Calculated properties

Within ωB97M-V//ωB97X-D3(BJ), the gas-phase dissociation SiBr(NMe2)3⁺ → SiBr(NMe2)2 + NMe2⁺ (remark: not checked against measurements; a ground state's spin is unsure; the ion is taken intact, though it has a lower isomer) is found to have a dissociation energy at 0 K of 5.40 eV.
Within optB88-vdW//rev-vdW-DF2, CH2CHCHC on the mixed aluminum/scandium-terminated Al3Sc (111) surface (remark: the same calculation in rev-vdW-DF2 missed its lab check) is found to have a formation energy w.r.t. CH4(g) + H2(g) of 4.06 eV.
Within DD-RSH-CAM, Br_O in A-lanthanum oxide (substitutional site 1a, first coordination shell 6 × La and 6 × O, average site-to-neighbour distance 2.94 Å) is found to have a minimum Br–La interatomic distance in charge state +1 of 2.95 Å, an off-center displacement of Br (charge state +1) of 0.00 Å, a minimum Br–La interatomic distance in charge state 0 of 2.95 Å and an off-center displacement of Br (charge state 0) of 0.00 Å.
the aqueous conversion of [Si(C6H6O7)(OH)2(H2O)] (trigonal bipyramidal, singlet, ligand bound by 1 alcohol O and 1 carboxyl O, protonated at carboxyl O ×2) to [Si(C6H7O7)(OH)3] (tetrahedral, singlet, ligand bound by 1 alcohol O, protonated at carboxyl O ×3) (balanced by liquid water; ligand, in any protonation state: citrate) was studied in ωB97M-V/SMD//B3LYP-D4 with no outer waters (remark: not checked against measurements), where its standard-state Gibbs free energy change (25 °C) equals 3.5 kJ mol⁻¹.
the gas-phase dissociative electron attachment e⁻ + MgH(OiPr) → Mg(OiPr) + H⁻ was studied in B2GP-PLYP-D3(BJ)//ωB97X-D3(BJ) (remark: not checked against measurements), where its Eth (thermochemical, 0 K) equals 2.33 eV.
Within scalar-relativistic CCSD(T), the F–As pair (neutral atoms, isolated) (lowest potential curve found, separated-atom asymptote set to zero) (remark: not checked against measurements) is found to have a two-body interaction energy at 1.1 Å separation of 19.27 eV, a two-body interaction energy at 1.2 Å separation of 8.542 eV, a two-body interaction energy at 1.3 Å separation of 2.418 eV, a two-body interaction energy at 1.4 Å separation of -1.003 eV and a two-body interaction energy at 1.5 Å separation of -2.829 eV.
the aqueous cleavage of the Si-B bond of Si(OH)3-BH3⁻ (a cluster model of boron-doped silicon) by HF (with 3 extra water molecules treated explicitly, 1 mol L⁻¹ etchant, direct pathway involving no adduct) was studied in ωB97M-V/SMD//B3LYP-D4 (remark: this method missed its lab check), where its largest free energy barrier at 25 °C measured from the reactants or any preceding minimum equals 78.3 kJ mol⁻¹, its base-10 logarithm of the per-bond Eyring rate in s⁻¹ at 25 °C and an etchant concentration of 1 mol L⁻¹ equals -0.9 and its log_10 of the per-bond second-order Eyring rate constant (M⁻¹ s⁻¹) at 25 °C in the dilute limit equals -0.9.
Within LAK on r2SCAN geometries, an In atom (bonded to 5 O and 1 H; to 5 O without the defect; 2.10 Å from the defect) at interstitial H (charge -1; as H on metal; nearest metals Zn at 1.7 Å, In at 2.1 Å, Zn at 2.9 Å, Ga at 3.0 Å and In at 3.2 Å) in amorphous form of InGaZnO4 (remark: such values missed their lab check, which had only other elements; a learned potential made the glass; usually not the lowest form at this charge; includes a lasting rearrangement of the glass; the sign means little, as η is near 1) is found to have a ¹¹⁵In NMR quadrupolar coupling parameter C_Q of -161 MHz.